rearranged form of amorphous SiO2 with F, one impact of a neutral 25 eV Kr atom, incident along the normal, aimed at a point 0.1 Å from the highest Si atom, on a line that passes 0.89 Å from F 0.8 Å above the top and 0.10 Å from Si 0.4 Å below the top, slab at 0 K, depths below the host's highest atom, negative above it | r²SCAN molecular dynamics (remark: the total energy wasn't well conserved; one trajectory, not a mean; a learned potential made the glass) | kinetic energy of the substrate at t = 1.3 fs 0.00 eV | kinetic energy of the substrate at t = 9.8 fs 0.00 eV | kinetic energy of the substrate at t = 18.5 fs 0.09 eV | kinetic energy of the substrate at t = 27.7 fs 2.67 eV | kinetic energy of the substrate at t = 39.6 fs 8.48 eV | kinetic energy of the substrate at t = 50.5 fs 9.23 eV